DFT results

Q: What does LDA against the same mixture relaxed again give for K5Li2Te2 [P4/nmm] (compare: mixture)?
A: The energy above the competing phase assemblage in the local-density approximation is 15 meV per atom.